Simulation summary

1. BaRh2Ge2As4 (P21/c): r²SCAN energy of formation -0.5 eV per atom
2. Ca3La2N4 (Pnnm): r²SCAN energy of formation -1.1 eV per atom
3. Ti9Fe2Ru18B8 (P4/mbm): r²SCAN energy of formation -0.6 eV per atom
4. Sc3Sn (P6_3/mmc, No. 194): r²SCAN energy of formation -0.5 eV per atom
5. C13H7N3Se (P21): r2SCAN+D4 energy of formation 0.1 eV per atom
6. HgTa2O6 (Pbcn, No. 60): r²SCAN energy of formation -2.5 eV per atom
7. BaLaMnF7 (P-1, No. 2): r2SCAN+U energy of formation -3.9 eV per atom
8. ZnZrGeO5 (Pbam, No. 55): r2SCAN+U energy of formation -2.5 eV per atom
9. CuRh2O4 (I4_1/amd, No. 141): r2SCANh energy of formation -0.9 eV per atom
10. HfZr2N4 (Fd-3m, No. 227): r²SCAN energy of formation -1.8 eV per atom
11. CoCO3F (P-1, No. 2): r2SCAN+U+rVV10 energy of formation -1.5 eV per atom
12. LiV2MoRh4Sb4 (P-42m): r²SCAN energy of formation -0.4 eV per atom
13. Gd2Mn2O7 (Imma, No. 74): r2SCAN+U energy of formation -2.8 eV per atom
14. Cu2CdMnIn2O6 (Pm, No. 6): r2SCAN+U energy of formation -1.5 eV per atom
15. SiP2N4S (Pc, No. 7): r2SCAN+rVV10 energy of formation -0.6 eV per atom
16. BaMoS3 (Pnma, No. 62): r²SCAN energy of formation -1.4 eV per atom